Computed values

Calculations on an O_{i}[0] center in AgAuO4Sr2 (space group C2/m, no. 12) (24-atom simulation cell) with MS0 yield a calculated widest gap in the density of states around EF of 0.784 eV and a calculated energy separation between the highest filled and lowest empty states of 0.334 eV.